Calculated properties

crystal; symmetry; system; method; remark; result
(111) surface of silicon with one H atop every top-layer Si atom; -; etch step F2(g) → F (on its neighbour Si and a further Si) + F (on the site's own Si), with the surface's Si-Si parted (the first reaction of F2 near the Si-Si back bond of (*Si)3SiH), 1.15 nm² slab cell; r2SCAN+rVV10; not checked against measurements; reaction energy referenced to the separated reactants -5.20 eV
W (110), bare; -; "reaction Hf(NMe2)4 → Hf(NMe2)3* + NMe2* (Hf(NMe2)4 = tetrakis(dimethylamido)hafnium) at a full inhibitor layer of butanethiol (bound by BuSH → C4H9* + S* + ½ H2; 2.7 per nm²), 10 Pa gas pressure, 1.48 nm² cell"; transition-state theory on optB88-vdW//r2SCAN+rVV10; "not checked against measurements; the inhibitors move aside, over an unknown barrier; with estimated vibrations"; "log10(net TOF / s⁻¹) at 150 °C, without competing reactions -11.0; log10(net TOF / s⁻¹) at 250 °C, without competing reactions -10.3; log10(net TOF / s⁻¹) at 350 °C, without competing reactions -11.2"
amorphous 1:3:6 indium-gallium-zinc oxide; -; "Zn atom (bonded to 4 O; 3.39 Å from the defect) at an O vacancy (charge 0; the missing O was bonded to 4 Zn; nearest metals Zn at 1.6 Å, Zn at 1.7 Å, Zn at 1.8 Å, Zn at 1.9 Å and Zn at 2.7 Å)"; r²SCAN; "such values missed their lab check; a learned potential made the glass"; "C_Q (e²qQ/h) of ⁶⁷Zn 22.1 MHz; electric field gradient asymmetry parameter 0.69"
T′-La2PdO4; I4/mmm; r2SCAN structure; r2SCAN with spin–orbit coupling; it has a gap, or nearly one, in some functional, so may be no metal; "(ρ₀λ)_a, constant mean free path 32.7 ×10⁻¹⁶ Ω m²; ρ₀λ product along c (constant mean free path approximation) 17900 ×10⁻¹⁶ Ω m²; resistivity scaling figure of merit ρλ (constant-λ approximation, from orientation-averaged σ) 49.1 ×10⁻¹⁶ Ω m²"
NH3/H/Si0.5Ge0.5(100)-(2×1) with 1 ML H, i.e. one H per surface dimer atom; -; associative (non-dissociative) adsorption at 0.82 nm⁻²; rev-vdW-DF2//r2SCAN+rVV10; "not checked against measurements; one random arrangement of the alloy"; E_ads (negative for stable adsorption) -0.25 eV
CBr → C + Br (gas phase); -; -; r2SCAN-D4//ωB97X-D3(BJ); not checked against measurements; ΔE_diss(0 K) 3.59 eV
Pt2Si3; P63/mmc; r2SCAN structure; r²SCAN; -; ⟨v_F⟩ 9.93 ×10⁵ m/s
gaseous AlMe2(CH2Ph); -; name: (benzyl)dimethylaluminium; r2SCAN-D4//ωB97X-D3(BJ); this method's mean absolute error is over its lab check's limit; vertical IP 7.84 eV